DFT results

We ran hybrid DFT (HSE06) on Pt3S2Cl2 (Immm) and found that its theoretical least direct gap is 2.22 eV.